| Formula | Case | Functional | Lowest optical phonon frequency at Γ (imaginary shown as negative) [cm⁻¹] |
|---|---|---|---|
| β-gallium monosulfide | [11-20] axis strained uniaxially by +3% | HSE06+D3 | 17.63 |